Computed values

1. bare tetragonal W2N(001), of the β-Mo2N type versus amorphous SiO2 with 4.1 OH per nm², initial uptake of HfCl4 with no inhibitor, partial pressure of the precursor: 10 Pa: transition-state theory on rev-vdW-DF2//r²SCAN+rVV10 (no better than guessing on published processes) (remark: this method missed its lab check on sticking probabilities; first steps on ideal surfaces, not a film's selectivity; one patch of a glass that a learned potential made; the slab has a lower form; this approach missed its lab check on selectivity; uptake on W2N(001) may be too high) base-10 logarithm of the W2N(001)-to-SiO2 uptake rate ratio at 150 °C 0.1, base-10 logarithm of the W2N(001)-to-SiO2 uptake rate ratio at 250 °C 0.4, base-10 logarithm of the W2N(001)-to-SiO2 uptake rate ratio at 350 °C 1.0